First-principles data

According to SevenNet-0 (machine-learned potential), Ta2NbAl9 (100) in No. 12 (slab thickness = 8.5 Å) has a surface energy γ of 1.68 J m-2.

According to DFT-PBE, the (110) surface of Sc3InAlN5 in I4mm (4.5 Å film) (remark: doubtful: it includes the strain energy of another functional's geometry) has a surface energy γ of 0.89 J m-2.

According to PET-MAD-S 1.6 (machine-learned potential), rutile MgF2 (001) (slab thickness = 10.7 Å) has a surface energy γ of 1.19 J m-2.

At the DFT-PBE level, the (11-20) surface of RuWN2 in P3m1 (8.5 Å film) (remark: doubtful: it includes the strain energy of another functional's geometry) shows a surface energy γ of 1.16 J m-2.

According to DFT-PBEsol, ordered Zr0.5Ti0.5O2 (100) in No. 12 (slab thickness = 5.1 Å) has a surface energy γ of 1.19 J m-2.

According to DFT (LDA), the (0001) surface of α-quartz SiO2 in P3121 (7.3 Å film) (remark: doubtful: it includes the strain energy of another functional's geometry) has a surface energy γ of 2.48 J m-2. When SiO2 (quartz, P3121) is measured, the mean surface energy is 0.78 J/m² (powder).

At the CHGNet 0.3.0 (machine-learned potential) level, 4H-Ag (0001) in No. 194 (slab thickness = 4.7 Å) shows a surface energy γ of 0.48 J m-2. When Ag (Fm-3m) is measured, the mean surface energy is 1.1 J/m² (solid-vapour, at the melting point).

At the MACE-MPA-0 (machine-learned potential) level, epsilon-TiO (10-10) (slab thickness = 11.4 Å) shows a surface energy γ of 1.14 J m-2.

At the DFT-PBEsol level, MgZn2Te3 (11-20) in No. 156 (slab thickness = 4.4 Å) shows a surface energy γ of 0.28 J m-2.

According to PET-MAD-S 1.6 (machine-learned potential), ordered Rb0.5Na0.5F (110) in No. 123 (slab thickness = 5.3 Å) has a surface energy γ of 0.10 J m-2.

At the DFT-PBE level, the (010) surface of YScIn2N4 in Cm (8.3 Å film) (remark: doubtful: it includes the strain energy of another functional's geometry) shows a surface energy γ of 1.90 J m-2.

At the DFT (LDA) level, orthorhombic InS (001) (slab thickness = 3.9 Å) (remark: doubtful: it includes the strain energy of another functional's geometry) shows a surface energy γ of 0.36 J m-2.

According to DFT-PBEsol, Pb2OFCl (110) in No. 67 (slab thickness = 10.6 Å) (remark: doubtful: it includes the strain energy of another functional's geometry) has a surface energy γ of 0.38 J m-2.

According to WC, AuSn2 (001) in No. 139 (slab thickness = 19.4 Å) (remark: doubtful: it includes the strain energy of another functional's geometry) has a surface energy γ of 0.35 J m-2.

According to SevenNet-l3i5 (machine-learned potential), the (11-20) surface of PtTe2 in P-3m1 (8.1 Å film) has a surface energy γ of 0.58 J m-2.

According to DFT-PBEsol, TiVO4 (100) in No. 119 (slab thickness = 3.7 Å) has a surface energy γ of 0.53 J m-2.

At the r²SCAN+D4 level, the (11-20) surface of Mg3ZnO4 in P3m1 (6.6 Å film) (remark: doubtful: it includes the strain energy of another functional's geometry) shows a surface energy γ of 1.47 J m-2.

At the DFT-PBEsol level, the (100) surface of In3Al2P5 in I-4m2 (4.0 Å film) shows a surface energy γ of 0.65 J m-2.

At the PET-OMat-S (machine-learned potential) level, the (10-10) surface of MgTe in P63mc (7.9 Å film) shows a surface energy γ of 0.32 J m-2.

At the LAK level, AlB3N3P (010) in No. 8 (slab thickness = 7.0 Å) (remark: doubtful: it includes the strain energy of another functional's geometry) shows a surface energy γ of 1.07 J m-2.

At the PET-OMat-S (machine-learned potential) level, the (10-10) surface of HfZr2N3 in P-3m1 (11.1 Å film) shows a surface energy γ of 2.27 J m-2.

According to PET-OMat-S (machine-learned potential), MnP-type IrSi (001) in No. 62 (slab thickness = 12.6 Å) has a surface energy γ of 1.93 J m-2.

According to DFT-PBE, LiAg3Cl4 (100) in No. 12 (slab thickness = 19.1 Å) has a surface energy γ of 0.22 J m-2.

According to PET-MAD-S 1.6 (machine-learned potential), HfMoO5 (010) in No. 8 (slab thickness = 9.6 Å) has a surface energy γ of 0.35 J m-2.

At the PET-MAD-S 1.6 (machine-learned potential) level, Ga2NAs (11-20) in No. 156 (slab thickness = 3.6 Å) shows a surface energy γ of 0.11 J m-2.

At the DFT-r2SCAN level, ordered Mg0.5Zn0.5O (100) in No. 65 (slab thickness = 7.8 Å) shows a surface energy γ of 3.17 J m-2.

According to DFT-PBEsol, SnO2 (0001) in No. 154 (slab thickness = 8.4 Å) has a surface energy γ of 0.50 J m-2.

According to DFT-PBE, Sn2GeSeTe2 (11-20) in No. 156 (slab thickness = 6.5 Å) has a surface energy γ of 0.30 J m-2.

At the SevenNet-l3i5 (machine-learned potential) level, the (010) surface of Ge7C in Cm (9.5 Å film) shows a surface energy γ of 0.60 J m-2.

At the PBE+D3(BJ) level, In2NAs (11-20) in No. 156 (slab thickness = 3.9 Å) (remark: doubtful: it includes the strain energy of another functional's geometry) shows a surface energy γ of 0.47 J m-2.

According to DFT-PBEsol, B2 HfCo (110) (slab thickness = 11.0 Å) (remark: not the ground state) has a surface energy γ of 1.87 J m-2.

At the DFT-PBEsol level, α-ThSi2-type SrSi2 (110) (slab thickness = 4.7 Å) shows a surface energy γ of 0.74 J m-2.